First-principles data

At the LDA level, ordered In₀.₂₅Al₀.₆₂₅Ga₀.₁₂₅Te₀.₁₂₅Se₀.₃₇₅S₀.₅ (Cm) (remark: doubtful: it includes the strain energy of another functional's geometry) shows a mixing enthalpy with respect to Cm In₂Al₅GaTe₄S₄ and Cm In₂Al₅GaSe₄S₄ of 0.307 meV atom⁻¹.

At the LDA level, ordered In₀.₂₅Al₀.₆₂₅Ga₀.₁₂₅Te₀.₂₅Se₀.₂₅S₀.₅ (Cm) (remark: doubtful: it includes the strain energy of another functional's geometry) shows a mixing enthalpy with respect to Cm In₂Al₅GaTe₄S₄ and Cm In₂Al₅GaSe₄S₄ of 0.159 meV atom⁻¹.